Computed values

* LiAlO2 (P41212), -0.5% biaxial strain in the (001) plane: DFT-PBE m<sub>e</sub>* 0.47 m_0
* LiBeAs (P4/nmm), -1% uniaxial strain along [100]: GLLB-SC m<sub>e</sub>* 0.32 m_0
* cubic strontium tin oxide, [111] axis strained uniaxially by +2%: DFT-PBE m<sub>e</sub>* 0.17 m_0
* rhombohedral GaS (gallium monosulfide) (R3m), ε = +3.6% along [0001], all other strain components zero: DFT-PBE m<sub>e</sub>* 0.47 m_0
* tetragonal Rb<sub>2</sub>Cs<sub>3</sub>Br<sub>2</sub>I<sub>3</sub> (I4/mmm), ε = +2.4% along [001], all other strain components zero: DFT-PBEsol m<sub>e</sub>* 0.36 m_0
* rhombohedral AlYPAs (R3m): DFT (r2SCAN) m<sub>e</sub>* 0.52 m_0
* rhombohedral ordered Sn<sub>0.5</sub>Ge<sub>2.5</sub>N<sub>4</sub> (R-3m): DFT (r2SCAN) m<sub>e</sub>* 0.19 m_0
* Na4SSe (Amm2): DFT (r2SCAN) m<sub>e</sub>* 0.24 m_0
* monoclinic Zr<sub>2</sub>PbBaO<sub>6</sub> (Cm), (100) plane strained biaxially by -2.25%, remaining dimensions unchanged: mBJ m<sub>e</sub>* 0.70 m_0
* cassiterite (tin(IV) oxide), [100] axis strained uniaxially by +2%: PBE+D3 m<sub>e</sub>* 0.17 m_0 [experiment: unstrained SnO2 (P42/mnm): electron mass = 0.3 m_e (density-of-states)]
* TiSiO4 (P2), +1% biaxial strain in the (010) plane: DFT-PBE (remark: doubtful) m<sub>e</sub>* 6.22 m_0
* orthorhombic ReMo<sub>2</sub>TaS<sub>8</sub> (Pmm2), (010) in-plane biaxial strain of +1%: DFT (LDA) (remark: doubtful) m<sub>e</sub>* 0.67 m_0
* tetragonal Ga<sub>6</sub>InAlAs<sub>8</sub> (I-42m): DFT (LDA) m<sub>e</sub>* 0.03 m_0
* zinc-blende SiGe (F-43m): DFT-PBE m<sub>e</sub>* 0.27 m_0
* 2H-tungsten(IV) telluride (P6<sub>3</sub>/mmc): LDA+SOC m<sub>e</sub>* 0.38 m_0
* tetragonal GeSi<sub>2</sub> (I-4m2), ε = +2% along [001], all other strain components zero: GLLB-SC m<sub>e</sub>* 0.28 m_0